First-principles data

crystal & space group & functional & ρλ figure of merit along the worst transport axis [×10⁻¹⁶ Ω m²] \\
\hline
MgPd2In4 & No. 166 & r²SCAN & 19.7 \\
Mg3Ni4In2 & P-3m1 & r²SCAN & 12.4 \\